First-principles data

La2OSe2 in Pnma
functional: r2SCAN+rVV10
splitting of the top two valence bands: 0.06 eV

BiC2O6Tl in #15
functional: r²SCAN
splitting of the top two valence bands: 0.23 eV

Na2Cd(SeO4)2·2H2O in #14
functional: r²SCAN
splitting of the top two valence bands: 0.00 eV

Ba3GaSb3 in #64
functional: r2SCAN+rVV10
splitting of the top two valence bands: 0.01 eV